Computed values

- cubic boron monoarsenide [F-43m], temperature: 300: r2SCAN κ_L along c at room temperature (r2SCAN-BTE) 1409.03 W m-1 K-1 [observed: thermal conductivity = 1300 W/(m K) (zincblende, single crystal, 298 K)]